First-principles data

Within rVV10, Ti<sub>2</sub>S<sub>3</sub>Te (space group P3m1) is found to have a minimum optical phonon frequency ω<sub>min</sub> at the Γ point (imaginary modes negative) of 20.49 cm⁻¹.
Within DFT (PBEsol), Zn<sub>4</sub>Si<sub>3</sub>GeN<sub>8</sub> (space group P1) (under 6 GPa) (remark: without LO-TO splitting) is found to have a highest phonon wavenumber at q = 0 (without LO–TO splitting) of 922 cm⁻¹.
NiSr (space group P6<sub>3</sub>/mmc) (at the lattice parameters of BaNi) was studied in HSE06 hybrid DFT, where its calculated E<sub>gap</sub> equals 0.00 eV.
Within B3LYP, GeSiC2 (space group R3m) (-1% uniaxial strain along [0001]) is found to have a calculated direct band gap of 3.667 eV.
Ba2SeSI2 (space group C2) was studied in HSE06 hybrid DFT, where its average volume per atom equals 38.9 Å^3/atom.
GaAl2N3 (space group Imm2) (on the lattice of ScAl2N3) was studied in r2SCAN meta-GGA (remark: without LO-TO splitting), where its highest phonon wavenumber at q = 0 (without LO–TO splitting) equals 646 cm⁻¹.
Within r²SCAN+rVV10, SnAl<sub>2</sub>MgO<sub>6</sub> (space group P-3m1) (remark: doubtful: it includes the strain energy of another functional's geometry) is found to have a formation enthalpy of -2.73 eV atom⁻¹.
Rb<sub>2</sub>Te<sub>5</sub> (space group C2/m) was studied in DFT (PBEsol) (remark: doubtful: the gap is so narrow that the bands may be crossed or inverted), where its calculated E<sub>gap</sub> equals 0.04 eV.
Si<sub>5</sub>C<sub>3</sub>Ge<sub>2</sub> (space group I-4m2) (-0.8% isotropic strain within the (001) plane) was studied in r²SCAN-L, where its density of states within about 0.2 eV of the Fermi energy equals 0.159 states/eV per atom and its average in-plane stress (tensile positive) equals -1.487 GPa.
GaB<sub>2</sub>N<sub>2</sub>P (space group I-4m2) (under 6 GPa) was studied in r2SCAN meta-GGA, where its minimum optical phonon frequency ω<sub>min</sub> at the Γ point (imaginary modes negative) equals 210.2 cm⁻¹, its average lattice thermal conductivity at 300 K equals 51.46 W m-1 K-1, its lattice thermal conductivity κ<sub>⊥</sub> (normal to c) at 300 K equals 60.86 W m-1 K-1 and its directionally averaged lattice thermal conductivity at 300 K without isotope scattering equals 55.06 W m-1 K-1.
AgCs<sub>2</sub>Sb (space group Cmcm) was studied in DFT-LDA, where its harmonic average of the effective mass of holes over crystal directions equals 1.208 mₑ and its Γ-point frequency of the computational cell's topmost phonon branch equals 202.4 cm⁻¹.
Within r²SCAN+D3(BJ), AlCa<sub>2</sub>O<sub>4</sub> (space group I4/mmm) is found to have an average volume per atom of 11.3 Å^3/atom.
KClF<sub>6</sub> (space group R-3) was studied in PET-MAD-S 1.6 (machine-learned potential), where its formation enthalpy equals -1.29 eV atom⁻¹.
Within HSE06 hybrid DFT, Nb<sub>3</sub>TiC<sub>2</sub>P<sub>2</sub> (space group P3m1) is found to have an average volume per atom of 13.1 Å^3/atom.
Within HSE06 hybrid DFT, BiAg<sub>3</sub> (space group Pmmn) (at the lattice parameters of Ag<sub>3</sub>Sb) (remark: without LO-TO splitting) is found to have a highest phonon wavenumber at q = 0 (without LO–TO splitting) of 140 cm⁻¹.
Within DFT (PBEsol), Ba2VO4 (space group I4/mmm) (+3% biaxial strain in the (100) plane, other dimensions held) is found to have a density of states within about 0.2 eV of the Fermi energy of 0.455 states/eV per atom, an electron spin polarization in an energy window around E<sub>F</sub> of 84.48 %, a maximum site-projected spin moment of 0.628 μB, a ΔE vs. the undeformed cell of 18.49 meV atom⁻¹ and an average in-plane stress (tensile positive) of 5.916 GPa.
Within DFT (PBEsol), chalcopyrite magnesium silicon arsenide (space group I-42d) is found to have a C<sub>44</sub> of 40.95 GPa, a Γ-point frequency of the computational cell's topmost phonon branch of 389.2 cm⁻¹, a ν<sub>H</sub> of 0.311, a polycrystalline longitudinal sound velocity of 5.239 km s⁻¹, an aggregate shear-wave velocity V<sub>S</sub> of 2.742 km s⁻¹ and a Debye temperature derived from elastic moduli of 319.4 K.
Within HSE06+D3(BJ), ZrNb3S8 (space group P-3m1) is found to have a minimum optical phonon frequency ω<sub>min</sub> at the Γ point (imaginary modes negative) of 117.6 cm⁻¹.
Within PBEsol+D3(BJ), Al<sub>3</sub>BN<sub>2</sub>P<sub>2</sub> (space group P-4m2) (under 4 GPa) is found to have a calculated direct band gap of 0.343 eV.
Within DFT-LDA, SrBaSb<sub>2</sub>O<sub>4</sub>Cl<sub>2</sub> (space group Amm2) is found to have an average volume per atom of 18.9 Å^3/atom.
Sn<sub>2</sub>CuSrSi (space group I4mm) was studied in HSE12s, where its average volume per atom equals 23.3 Å^3/atom.
zirconium mononitride (space group P-62m) (-1.2% isotropic strain within the (0001) plane) was studied in PET-OMAD-S (machine-learned potential) (remark: without LO-TO splitting), where its highest phonon wavenumber at q = 0 (without LO–TO splitting) equals 682 cm⁻¹.
Sc2RuGa (space group P4/mmm) (at 1.5 GPa) was studied in HSE06 hybrid DFT, where its calculated E<sub>gap</sub> equals 0.00 eV.
Li<sub>2</sub>RbP (space group R-3m) was studied in PBEsol+D3(BJ), where its minimum optical phonon frequency ω<sub>min</sub> at the Γ point (imaginary modes negative) equals 65.79 cm⁻¹.
AlSiP (space group P3m1) (-4.5% biaxial strain in the (0001) plane) was studied in PBEsol+D3(BJ), where its average volume per atom equals 18.7 Å^3/atom.
Within mBEEF, MgZr3 (space group Pm-3m) is found to have a density of states within about 0.2 eV of the Fermi energy of 1.070 states/eV per atom.
Within DFT (PBEsol), Pt<sub>2</sub>MnSc (space group I4/mmm) is found to have a B<sub>0</sub> of 171 GPa.
Within r2SCAN meta-GGA, SrSbAsO<sub>6</sub> (space group P312) (at the lattice parameters of BaSbAsO<sub>6</sub>) is found to have an average nearest-neighbor distance of 1.969 Å and an average distance from the Sr site to its 6 nearest neighbors of 2.671 Å.
IrLa<sub>6</sub>O<sub>12</sub> (space group R-3) (uniaxial strain ∥ [0001]: +2.4%, transverse dimensions constant) was studied in DFT (PBEsol), where its maximum site-projected spin moment equals 1.304 μB, its ΔE vs. the undeformed cell equals 5.429 meV atom⁻¹ and its applied uniaxial stress (σ > 0 for tension) equals 4.420 GPa.
Al<sub>5</sub>P<sub>4</sub>Sb (space group Cm) was studied in RS-DDH, where its calculated E<sub>gap</sub> equals 1.33 eV.
Within DFT (PBEsol), CuVAs (space group P4/nmm) is found to have a density of states within about 0.4 eV of the Fermi energy of 0.573 states/eV per atom.
HgCd<sub>3</sub>S<sub>3</sub>Se (space group P3m1) was studied in r2SCAN meta-GGA, where its harmonic average of the effective mass of holes over crystal directions equals 0.277 mₑ.